crystal  space group  case  method  remark  result  experimental value
Ga2AlN2As  P3m1  uniaxial strain ε = +2.4% along [11-20]  DFT (PBEsol)  -  lattice constant a 3.366 Å; lattice constant c 8.649 Å; density 5.207 g/cm³; mean distance to the nearest neighbour 2.006 Å; shortest distance from N to its first shell of neighbours 1.900 Å; longest distance from N to its first shell of neighbours 2.042 Å  -
MnFePtCo5  Pmmm  -1% uniaxial strain along [010]  DFT (PBE)  -  lattice constant a 3.640 Å; lattice constant b 5.074 Å; lattice constant c 5.154 Å; density 10.48 g/cm³; mean distance to the nearest neighbour 2.483 Å; shortest distance from Pt to its first shell of neighbours 2.537 Å  -
BaCu3Ga4  P4/mmm  (001)-plane biaxial strain: +1%  DFT (PBE)  -  lattice constant a 4.377 Å; lattice constant c 8.181 Å; density 6.431 g/cm³; mean distance to the nearest neighbour 2.682 Å; shortest distance from Ga to its first shell of neighbours 2.583 Å; longest distance from Ga to its first shell of neighbours 3.095 Å  -
Sr2Bi2O4BrCl  Amm2  (001)-plane biaxial strain: -1.5%  DFT (PBE)  -  lattice constant a 5.620 Å; lattice constant b 5.741 Å; lattice constant c 13.13 Å; density 6.055 g/cm³; mean distance to the nearest neighbour 2.496 Å; shortest distance from Sr to its first shell of neighbours 2.485 Å  -
NaPdIn  F-43m  external pressure of 1.5 GPa  DFT (PBE)  -  lattice constant a 6.499 Å; density 5.910 g/cm³; mean distance to the nearest neighbour 2.814 Å; mean distance from the Na site to its 4 nearest neighbours 2.814 Å  -
AlN  -  uniaxial strain ε = +3.6% along [11-20]  DFT (PBE)  -  lattice constant a 3.132 Å; lattice constant c 4.979 Å; density 3.148 g/cm³; mean distance to the nearest neighbour 1.906 Å; shortest distance from N to its first shell of neighbours 1.906 Å; longest distance from N to its first shell of neighbours 1.923 Å  unstrained AlN (hexagonal, P63mc): a = 3.11, c = 4.979 Å, density 3.25 g/cm³ (293 K)
IrPt2NiSi4  Pm  (001)-plane biaxial strain: -1.5%  DFT (PBEsol)  -  lattice constant a 5.301 Å; lattice constant b 3.454 Å; lattice constant c 6.010 Å; density 11.37 g/cm³; mean distance to the nearest neighbour 2.369 Å; shortest distance from Ni to its first shell of neighbours 2.345 Å  -
Ga2PSb  R3m  -  r2SCAN meta-GGA  -  lattice constant a 4.097 Å; lattice constant c 20.15 Å; density 4.968 g/cm³; mean distance to the nearest neighbour 2.437 Å; shortest distance from Ga to its first shell of neighbours 2.355 Å; longest distance from Ga to its first shell of neighbours 2.650 Å  -
Li4TaBiV2O12  R3  (0001)-plane biaxial strain: +2.4%  DFT (PBEsol)  -  lattice constant a 5.207 Å; lattice constant c 26.80 Å; density 5.633 g/cm³; mean distance to the nearest neighbour 1.881 Å; shortest distance from Ta to its first shell of neighbours 1.878 Å; longest distance from Ta to its first shell of neighbours 1.878 Å  -
Lu2Sc2Si3  P-6m2  at 6 GPa  DFT (PBEsol)  -  lattice constant a 4.384 Å; lattice constant c 9.532 Å; density 5.486 g/cm³; mean distance to the nearest neighbour 2.557 Å  -
BaCo4Cu5Ge4  I4/mcm  -  DFT (PBE)  -  lattice constant a 8.241 Å; lattice constant c 12.11 Å  -
TiPdSi2  P21/m  (100)-plane biaxial strain: -1.6%  DFT (PBE)  -  lattice constant a 5.007 Å; lattice constant b 3.488 Å; lattice constant c 6.869 Å; density 5.844 g/cm³; mean distance to the nearest neighbour 2.439 Å; shortest distance from Ti to its first shell of neighbours 2.612 Å  -
HoOs2Sn2  I4/mmm  -  DFT (PBEsol)  -  lattice constant a 4.400 Å; lattice constant c 10.89 Å; density 12.33 g/cm³; mean distance to the nearest neighbour 2.746 Å; shortest distance from Sn to its first shell of neighbours 2.582 Å; longest distance from Sn to its first shell of neighbours 2.742 Å  -
double perovskite La2CrFeO6  R-3  -  DFT (PBE)  not the ground state  lattice constant a 5.609 Å; lattice constant c 13.40 Å; density 6.573 g/cm³; mean distance to the nearest neighbour 2.074 Å; shortest distance from Fe to its first shell of neighbours 2.027 Å; longest distance from Fe to its first shell of neighbours 2.027 Å  -
ScRu2  P63/mmc  -  r2SCAN meta-GGA  -  lattice constant a 5.100 Å; lattice constant c 8.630 Å; density 8.443 g/cm³; mean distance to the nearest neighbour 2.673 Å  a = 5.195, c = 8.525 Å (MgZn2 type (C14))
Ru5Pt3  Pmm2  -  DFT (PBE)  -  lattice constant a 2.755 Å; lattice constant b 4.385 Å; lattice constant c 9.586 Å; density 15.64 g/cm³; mean distance to the nearest neighbour 2.690 Å; shortest distance from Pt to its first shell of neighbours 2.688 Å  -